Q: What does TASK give for an As dangling bond (backed by one As, one Ga and one In) with Se in place of the As near the interface of Al2O3 on As-terminated In0.5Ga0.5As(001) (bottom As-terminated (001) In0.5Ga0.5As/Al2O3 interface #2, site 1.3 Å into In0.5Ga0.5As) (remark: one site in one model; the same calculation in HSE06 missed its lab check)?
A: The transition level above valence band of In0.5Ga0.5As (0/-2) is 0.57 eV.